Computed values

According to r²SCAN, grain boundary diffusion of Cl along the Σ3(111)[1-10] symmetric tilt boundary of fcc Rh (remark: this method missed its lab check) has a segregation energy from its most stable site in bulk Rh (negative if bound) of -0.10 eV.